{"compound": "RhI adsorbed on Si-terminated MnP-type RhSi(011) (axes b < a < c)", "method": "rev-vdW-DF2", "closest Rh(ads)–Si(surf) contact [Å]": 2.20, "minimum Rh-Rh bond length between adsorbate and surface [Å]": 2.69, "closest I(ads)–Rh(surf) contact [Å]": 3.08, "internal Rh-I bond length of the adsorbate [Å]": 2.58}
{"compound": "Si-precovered Rh(111) (15.9 Si per nm²) with adsorbed RhCl2", "system": "slab cell with a surface area of 1.01 nm²", "method": "rev-vdW-DF2", "remark": "a bond is so stretched that an adsorbate may be little more than its pieces", "closest Rh(ads)–Si(surf) contact [Å]": 2.23, "minimum Rh-Rh bond length between adsorbate and surface [Å]": 3.07, "closest Cl(ads)–Si(surf) contact [Å]": 2.17, "internal Rh-Cl bond length of the adsorbate [Å]": 2.27}